First-principles data

* amorphous InGaZnO4 with a low mass density of 5.53 g cm⁻³, In atom (neighbours O at 2.06, 2.08, 2.12, 2.21, 2.34 and 2.44 Å; nearest metal Ga at 3.06 Å; 2.89 Å from the defect) at interstitial H (charge 0; as H on metal; nearest metals Zn at 1.8 Å, In at 2.4 Å, Zn at 2.5 Å, In at 2.9 Å and Ga at 3.2 Å): HSE06 on r2SCAN geometries (remark: a learned potential made the glass; this form is never the stable one in HSE06) integrated s spin density within the atom's PAW sphere -0.001 electrons, p-projected spin density integrated over the atomic PAW sphere -0.001 electrons, l = 2 spin population in the atom's PAW augmentation sphere 0.000 electrons